First-principles data

| formula | symmetry | theory | formation energy [eV per atom] |
|---|---|---|---|
| SrMg6Ga2 | P4/mmm | r²SCAN | -0.21 |